Computed values

Task: estimate the DFT (PBEsol) result for rhombohedral ordered Sr0.5Ca0.5O [#166] ((11-20) biaxial strain, ε∥ = -4.5%, ε⊥ = 0).
Answer: energy relative to the unstrained cell 55.61 meV/atom and mean in-plane stress, positive in tension -14.10 GPa